Simulation summary

[r²SCAN+rVV10] SiH3(NMe2) adsorbed on β-Si3N4(10-10) with 4.5 NH2 and 4.5 NH per nm², coverage 0.76 × 10¹⁴ cm⁻², molecular state: shortest nonbonded Si···N distance between adsorbate Si and surface N = 3.20 angstrom, largest-magnitude change in Si-N bond length on adsorption (signed) = 0.024 angstrom, largest-magnitude change in Si-H bond length on adsorption (signed) = -0.017 angstrom
[r²SCAN+rVV10] a 3-atom Mg cluster on bare C54-TiSi2(001) (remark: the thin slab distorts; the surface is metastable, as it has a lower form; this method missed its lab check; reactions weren't searched for, so a lower one may exist): ΔE (surface-bond-breaking vs lowest-energy intact configuration) = -0.35 eV